Computed values

formula & case & theory & remark & result \\
\hline
a free-standing (010) film of 6 cation layers cut from polar orthorhombic (Pca21) Hf0.5Zr0.5O2 & polar axis c, Hf and Zr in alternate planes, at +1.5% biaxial strain, bare & one-shot HSE06 on r2SCAN+rVV10 orbitals and geometries & not checked against measurements; it may have no barrier to the lower form; only metastable & E_surf (mean of both faces, relative to the equally strained crystal) 1.76 J m⁻²; energy above the unstrained bulk P21/c phase 584.5 meV per cation \\
freestanding (100)-oriented monoclinic HfO2 (P21/c) thin film with a thickness of 6 cation layers & with 1 × (3 O replaced by 2 N) on each face per 27 Å² cell & PBEsol on r2SCAN+rVV10 geometries & not checked against measurements & E_surf (mean of both faces, relative to the crystal and free NH3 and H2O at 0 K) 4.50 J m⁻²; E_form referenced to monoclinic P21/c bulk and free molecular NH3 and H2O at 0 K 1274.2 meV per cation; oxygen-to-nitrogen exchange reaction energy of the bare film with NH3, evolving H2O, per 3 O replaced by 2 N (negative when favoured) 4.563 eV; abs. face-to-face vacuum-level offset 0.11 eV \\
a free-standing (100) film of 6 cation layers cut from monoclinic (P21/c) ZrO2 & with 2 HCl taken up on each face per 28 Å² cell & r2SCAN+rVV10 & not checked against measurements & E_surf (mean of both faces, relative to the crystal and free HCl at 0 K) -0.24 J m⁻²; excess energy over the bulk monoclinic (P21/c) polymorph and free HCl molecules at 0 K -68.4 meV per cation; binding energy per adsorbed HCl relative to the pristine film (negative for favorable binding) -1.891 eV \\
free-standing rutile (P42/mnm) TiO2(100) slab with 6 cation layers & 2×2 cell, with 3 HF taken up on each face per 54 Å² cell & r2SCAN on r2SCAN+rVV10 geometries & not checked against measurements & E_surf (mean of both faces, relative to the crystal and free HF at 0 K) -0.32 J m⁻²; binding energy per adsorbed HF relative to the pristine film (negative for favorable binding) -1.399 eV \\